DFT results

Crystal & Space group & Case & Method & Remark & Result \\
\hline
intermetallic ZrTaRu$_{2}$ & Fm-3m, no. 225 & - & optB88-vdW & - & density of states within about 0.2 eV of the Fermi level 0.928 states/eV per atom; mean Fermi velocity 3.826 10⁵ m/s \\
Ag4SiGeSe5S & Cm & - & SevenNet-l3i5 (machine-learned potential) & - & volume 25.5 Å³ per atom \\
ZrMo$_{2}$S$_{8}$ (zirconium molybdenum sulfide) & P-3m1, no. 164 & - & rVV10 & - & lowest optical phonon at the zone centre (negative if imaginary) -26.83 cm⁻¹ \\
Zr2Mo3Ir & R-3m & - & HSE06 & without LO-TO splitting & highest zone-center phonon frequency 299 cm⁻¹ \\
chalcopyrite cadmium germanium diphosphide & I-42d, no. 122 & -3% (110) biaxial strain & PBEsol & - & lowest optical phonon at the zone centre (negative if imaginary) 53.92 cm⁻¹ \\
intermetallic MgTiAuAg & F-43m, no. 216 & - & PET-MAD-S 1.6 (machine-learned potential) & - & shear modulus (Hill average) 33.42 GPa; Young's modulus (Hill average) 89.46 GPa; elastic constant C11 110.7 GPa; elastic constant C12 83.15 GPa; elastic constant C44 59.61 GPa; Poisson's ratio (Hill average) 0.339 \\
intermetallic Zr$_{3}$Ir$_{6}$Fe$_{2}$Co & C2/m, no. 12 & - & PBEsol & without LO-TO splitting & highest zone-center phonon frequency 247 cm⁻¹ \\
InGa$_{3}$Al$_{2}$P$_{4}$As$_{2}$ & Cm, no. 8 & - & r²SCAN & - & static dielectric constant 11.6 \\
MgCd2Sn2Te5 & I-4m2 & - & HSE06 & - & computed smallest direct gap 1.203 eV \\
intermetallic NiAg & R-3m, no. 166 & - & PBEsol & - & longitudinal speed of sound in a polycrystal 4.681 km/s; transverse speed of sound in a polycrystal 2.237 km/s; elastic Debye temperature 313.4 K \\
Pb4CdSTe4 & R-3m & at 2 GPa & SG4 & - & volume 29.1 Å³ per atom \\
CaRhNiSi2 & I-4m2 & -1.2% uniaxial strain along [110] & SevenNet-l3i5 (machine-learned potential) & - & lowest optical phonon at the zone centre (negative if imaginary) 144.0 cm⁻¹ \\